Calculated properties

- Ni2PdInSn2 [Imma]: r2SCAN mean distance from Pd to its 10 nearest neighbours 2.706 Å
- PdPt3Sn4 [Pm]: r2SCAN mean distance from Pd to its 10 nearest neighbours 2.912 Å, mean distance from Pt to its 10 nearest neighbours 2.914 Å